Computed values

Compound  Symmetry  Theory  Result
ZnCo3S4  Pmn21  HSE  calculated band gap 2.82 eV
monoclinic BiSi<sub>2</sub>O<sub>4</sub>  C2  r2SCAN+rVV10  calculated band gap 0.00 eV
Sc2HfN  P63/mmc  r²SCAN  formation energy -1.02 eV per atom
orthorhombic CaScSiO<sub>4</sub>F  P2<sub>1</sub>2<sub>1</sub>2<sub>1</sub>  r²SCAN  V/N 12.0 Å³ per atom
tetragonal Ti-Cu-Sn compound Ti<sub>2</sub>CuSn  P4/nmm  r²SCAN  net magnetization 0.00 Bohr magnetons per atom
orthorhombic silver sulfide (AgS)  Cmce  r2SCAN+rVV10  formation energy -0.04 eV per atom
hexagonal Sc-Fe-Co compound ScFe<sub>3</sub>Co<sub>2</sub>  P6/mmm  r²SCAN  maximum on-site magnetic moment 2.80 Bohr magnetons; μ<sub>0M</sub> 1.52 T; absolute spin polarisation at the Fermi level 46 %; energy of the lowest non-ferromagnetic order relative to the ferromagnetic state 131 meV per magnetic atom
monoclinic nickel indium oxide (NiIn<sub>2</sub>O<sub>5</sub>)  P2<sub>1</sub>/c  r2SCAN+U  V/N 11.6 Å³ per atom